We ran PBEsol ΔSCF on r2SCAN geometries on a defect pair of a magnesium-on-zinc substitution and a gallium-on-zinc substitution (MgZn–GaZn) in wurtzite ZnO in P63mc (charge +1, atom: Mg with 4 O at 1.95 to 2.00 Å, part of the defect) (remark: such values missed their lab check, which had only other elements; the frozen core may make Mg's shifts 10 to 20% too large) and found that its Mg 2p BE shift referenced to the magnesium-on-zinc defect with charge 0 is 0.54 eV.